First-principles data

* Cs2MnNiF6 (R3m): PBE+U volume per atom 17 Å³/atom
* Ag₅In₄Sn (Cm, #8), biaxially strained by -1% in the (010) plane: r2SCAN+D3(BJ) D(E) averaged from about 0.2 eV below to about 0.2 eV above EF 0.324 states/eV per atom